DFT results

compound; space group; experiment; theory; theoretical E_gap [eV]
V7O8; C2/m; -; r2SCAN+U; 0.26
orthorhombic Sb2Se3; -; band gap 1.15 eV; HSE06; 1.42